Computed values

Compound; Theory; Remark; E_elec(products) − E_elec(reactants) [eV]; Reaction Gibbs energy at 200 °C with all gaseous species at partial pressures of 1 bar [eV]; Reaction Gibbs energy at 300 °C with all gaseous species at partial pressures of 1 bar [eV]; Reaction Gibbs energy at 400 °C with all gaseous species at partial pressures of 1 bar [eV]
the reaction 3 MoO2Br2(g) → Mo(s) + 2 MoOBr3(g) + 2 O2(g); optB88-vdW//rev-vdW-DF2; this method missed its lab check, putting depositions too far uphill; 10.40; 9.49; 9.31; 9.13